Calculated properties

DFT-PBEsol gives Sc2BiLaO6 (R3) a heat of formation of -3.00 eV per atom.

r²SCAN+D3(BJ) predicts that HfMg6O8 (Fm-3m) (remark: doubtful: it includes the strain energy of another functional's geometry) has a heat of formation of -3.07 eV per atom.

r²SCAN+D3(BJ) gives Cu2Pt3 (R-3m) a heat of formation of -0.14 eV per atom.

DFT-r2SCAN gives SrMgCu2Hg2 (P-3m1) a heat of formation of -0.23 eV per atom.

DFT-PBEsol predicts that NiFeLaSi2 (I-4m2) has a heat of formation of -0.73 eV per atom.

PET-OMAD-S (machine-learned potential) predicts that SnCd2SiAs4 (I-4) has a heat of formation of -0.09 eV per atom.

MS0 gives V2WS2Se4 (Cm) (remark: doubtful: it includes the strain energy of another functional's geometry) a heat of formation of -0.71 eV per atom.

MACE-MPA-0 (machine-learned potential) predicts that Au2Hf (I4/mmm) has a heat of formation of -0.57 eV per atom.